First-principles data

With HSE06 ΔSCF on r²SCAN geometries, we obtain for Li on Ga's site next to S on O's site in beta-Ga2O3 in C2/m (charge +2, on the Ga site with 6 O at 1.94 to 2.07 Å and the O site with 4 Ga at 1.87 to 2.07 Å, atom: Li with 4 O at 1.78 to 2.12 Å, 1 S at 2.30 Å and 2 Ga at 2.58 Å, part of the defect) (remark: such values missed their lab check, which had only other elements) a Li 1s core-level binding energy shift relative to substitutional Li on the Ga site in charge state -2 of 1.46 eV.